DFT results

crystal & symmetry & functional & formation energy [eV per atom] \\
\hline
ZrAlGe & Cmcm & r²SCAN & -0.6 \\
Ti$_5$Ge$_3$C & No. 193 & r²SCAN & -0.9 \\
PdAgCu3 & C2/c & GGA-PBEsol & 0.0 \\
HfIr2Cu & P4/mmm & r²SCAN & -0.7 \\